First-principles data

DFT (r2SCAN) run on Ru [Fm-3m], (111)[11-2] shear loading, all other σ_ij = 0 finished: stiffness of the softest long-wavelength acoustic wave (at 7% shear strain) = 130.5 GPa